Simulation summary

cubic AuBa$_2$Sr$_6$ [Fm$\bar{3}$m], (111) surface, thickness t = 21.1 Å / r2SCAN (remark: doubtful) / DOS within ~0.2 eV of E$_F$ 1.262 states/eV per atom
tetragonal FeNi$_7$ [P4/mmm], Ni$_{Fe}^{0}$, periodic cell with 32 atoms / r2SCAN / average nearest-neighbor outward relaxation at the defect site -0.005 angstrom / largest displacement of a host atom 0.012 angstrom